Q: What does HSE06 give for Ca6SnSiO2 (P4/mmm) (P4/mmm order with 33% unlike pairs)?
A: The calculated band gap is 0.42 eV.